First-principles data

Al3Zr (space group I4/mmm, tetragonal), C-vacancy pair (C_i–v_Al), vacancy on the 4d Al site, in a hole beside the vacant site, D023 structure by RPBE (remark: not checked against measurements) => relative formation energy of C (most stable site = 0) under extreme Al-rich conditions, at which a native defect forms at no energy cost 1.84 eV, relative formation energy of C (most stable site = 0) under extreme Zr-rich conditions, at which a native defect forms at no energy cost 0.99 eV, formation energy above that of the most favorable C site, for chemical potentials at the middle of their allowed range 1.40 eV